First-principles data

## rhombohedral sodium metathioantimonite in R-3m
r²SCAN+rVV10 results
density-of-states mass of the electrons: 0.45 mₑ
electron mass in the lightest direction: 0.20 mₑ
electron mass in the heaviest direction: 3.09 mₑ
electrons' distance to the next band at their edge: 1.24 eV
density-of-states mass of the holes: 6.36 mₑ
hole mass in the lightest direction: 0.80 mₑ